Crystal & Symmetry & Theory & EFG Vzz (Pd) [×10²¹ V/m²] & EFG asymmetry parameter η at the Pd site & Absolute value of the nuclear quadrupole coupling constant of palladium [MHz] & Highest Pd NQR frequency [MHz] & EFG Vzz (Sn) [×10²¹ V/m²] & EFG asymmetry parameter η at the Sn site \\
\hline
intermetallic Sc4IrPd2Sn & R-3m, rhombohedral & r2SCAN meta-GGA & -1.60 & 0.00 & 25.5 & 7.66 & -3.09 & 0.00 \\